Calculated properties

Tersoff (force field) gives zinc-blende SiGe ((001)-plane biaxial strain: +0.5%) a cell volume per atom of 21.4 Å³/atom.

DFT-PBE predicts that Zn₃Cd (space group Pmm2, No. 25) has a cell volume per atom of 17.3 Å³/atom.

DFT-PBEsol gives SnZrPb₂O₆ (space group P4mm, No. 99) ((100)-plane biaxial strain: -2.25%) a cell volume per atom of 13.7 Å³/atom.

PW91 gives Ti₂LaLiO₆ (space group P4/mmm, No. 123) a cell volume per atom of 11.9 Å³/atom.